We ran Boltzmann equation in r²SCAN on BaTh2GeNb2O12 [C2/c, no. 15] (temperature: 600) and found that its average relative linewidth ⟨Γ/ω⟩ at 600 K from the r2SCAN phonon Boltzmann equation is 8.26 %.
We ran Boltzmann equation in r²SCAN on Ba2La2Nd2Mg3HfTa2O18 [P21/c] (temperature: 600) and found that its average relative linewidth ⟨Γ/ω⟩ at 600 K from the r2SCAN phonon Boltzmann equation is 9.56 %.